Computed values

Formula; Theory; Remark; Thermochemical threshold energy at 0 K [eV]
gas-phase ion-pair formation e⁻ + Ge(tBu)Cl3 → Ge(tBu)Cl2⁺ + Cl⁻ + e⁻; ωB97M-V//ωB97X-D3(BJ); not checked against measurements; 7.77
gas-phase dissociative ionization e⁻ + Ga(EtCp)Me → GaMe + EtCp⁺ + 2 e⁻; ωB97M-V//ωB97X-D3(BJ); "not checked against measurements; a ground state's spin is unsure"; 9.05
gas-phase dissociative electron attachment e⁻ + AlH2(iPr) → AlH2⁻ + iPr; CCSD(T)//ωB97X-D3(BJ); not checked against measurements; 1.93
e + CoCl2(NH2) → Cl + CoCl(NH2)+ + 2e (dissociative ionization, gas phase); B2GP-PLYP-D3(BJ)//ωB97X-D3(BJ); "not checked against measurements; an electronic state is unsure; a ground state's spin is unsure"; 11.12
electron-impact dissociative attachment of YCl2Br gas forming YClBr and Cl⁻; CCSD(T)//ωB97X-D3(BJ); not checked against measurements; 1.78
electron-attachment-induced fragmentation of vapor-phase SeOF into SeF⁻ and neutral O; r²SCAN-D4//ωB97X-D3(BJ); not checked against measurements; 2.44
gas-phase dissociative electron attachment e⁻ + TiCp2Me2 → TiCp2Me⁻ + CH3; PBE0-D3(BJ)//ωB97X-D3(BJ); not checked against measurements; 1.28
e + RuO2F → O + RuOF+ + 2e (dissociative ionization, gas phase); ωB97M-V//ωB97X-D3(BJ); "not checked against measurements; unsure, as CCSD(T) disagrees"; 13.41
the gas-phase dissociative ionization e⁻ + IrCp(CO)(PH3) → IrCp(CO)⁺ + PH3 + 2 e⁻; B2GP-PLYP-D3(BJ)//ωB97X-D3(BJ); not checked against measurements; 9.73
gas-phase dissociative ionization e⁻ + Mo(O)MeCl → MoOCl⁺ + CH3 + 2 e⁻; PBE0-D3(BJ)//ωB97X-D3(BJ); not checked against measurements; 11.09
gas-phase dissociative electron attachment e⁻ + GaMeBr → GaBr⁻ + CH3; r²SCAN-D4//ωB97X-D3(BJ); not checked against measurements; 0.46
the gas-phase dissociative ionization e⁻ + AsCl2Br → AsClBr⁺ + Cl + 2 e⁻; CCSD(T)//ωB97X-D3(BJ); not checked against measurements; 11.57
gas-phase dissociative ionization e⁻ + GaMe(OSiMe3) → GaMe⁺ + OSiMe3 + 2 e⁻; B2GP-PLYP-D3(BJ)//ωB97X-D3(BJ); not checked against measurements; 11.00
gas-phase ion-pair formation e⁻ + SnH3(OiPr) → SnH2(OiPr)⁺ + H⁻ + e⁻; ωB97M-V//ωB97X-D3(BJ); not checked against measurements; 9.48
gas-phase dissociative electron attachment e⁻ + GaH2Ph → GaHPh + H⁻; r²SCAN-D4//ωB97X-D3(BJ); not checked against measurements; 2.68
e + WClBr2 → Cl + WBr2+ + 2e (dissociative ionization, gas phase); ωB97M-V//ωB97X-D3(BJ); not checked against measurements; 12.37
gas-phase dissociative electron attachment e⁻ + InMe(iBu) → InMe + iBu⁻; PBE0-D3(BJ)//ωB97X-D3(BJ); not checked against measurements; 1.03
gas-phase dissociative electron attachment e⁻ + Si(OH)(OtBu) → Si(OH)⁻ + OtBu; CCSD(T)//ωB97X-D3(BJ); not checked against measurements; 4.51
electron-attachment-induced fragmentation of vapor-phase RuF3Cl into RuF3⁻ and neutral Cl; B2GP-PLYP-D3(BJ)//ωB97X-D3(BJ); "not checked against measurements; a ground state's spin is unsure"; -0.61
the gas-phase dissociative ionization e⁻ + Co(CO)(NO) → Co(CO)⁺ + NO + 2 e⁻; r²SCAN-D4//ωB97X-D3(BJ); not checked against measurements; 9.88
gas-phase reaction e + AsOCl → AsO + Cl⁺ + 2e; B2GP-PLYP-D3(BJ)//ωB97X-D3(BJ); not checked against measurements; 16.25
the gas-phase dissociative electron attachment e⁻ + InMe2(NMe2) → InMe2⁻ + NMe2; CCSD(T)//ωB97X-D3(BJ); not checked against measurements; 1.48
polar dissociation of an isolated NbH5 molecule by electron impact to isomerized NbH4⁺ and H⁻; r²SCAN-D4//ωB97X-D3(BJ); not checked against measurements; 9.48
CF3⁺ + Te⁻ ion-pair channel in gas-phase electron–Te(CF3) collisions; CCSD(T)//ωB97X-D3(BJ); not checked against measurements; 9.27